{"formula": "amorphous InGaZnO4 with an amorphous SiO2 overlayer (model #2)", "case": "Si atom (bonded to 3 O at 1.62 to 1.63 Å and 1 Si at 2.37 Å; 1.2 Å from the defect's centre; 5.2 Å into the amorphous SiO2 from the interface) at an O vacancy (charge 0; 5.7 Å into the amorphous SiO2 from the interface) in a stack", "xc": "PBEsol ΔSCF on HSE06 geometries", "remark": "atoms' shifts narrowly missed their lab check; one small model of the interface; the frozen core made Si's shifts 12% too large in test molecules", "core-level Si 2p binding-energy shift (relative to the same atom without the defect) [eV]": -0.61, "initial-state part of the Si 2p shift (relative to the same atom without the defect) [eV]": -0.21, "final-state (screening) part of the Si 2p shift (relative to the same atom without the defect) [eV]": -0.40}
{"formula": "near-interface V_O, amorphous Al2O3 on 1L WSe2", "case": "z = 4.1 Å into a-Al2O3 (z = 0 at interface 1), bonding neighbors: 4 Al", "xc": "TASK", "remark": "one site in one model; a metastable level in HSE06; the same calculation in HSE06 missed its lab check", "transition level above valence band of monolayer WSe2 (+1/0) [eV]": 1.39}